crystal & space group & method & elastic stiffness C11 [GPa] & elastic stiffness C12 [GPa] & elastic stiffness C13 [GPa] & elastic stiffness C22 [GPa] & elastic stiffness C23 [GPa] & elastic stiffness C33 [GPa] \\
\hline
TaSb2 & C2/m & r2SCAN & 256 & 55.6 & 47.0 & 169 & 71.0 & 217 \\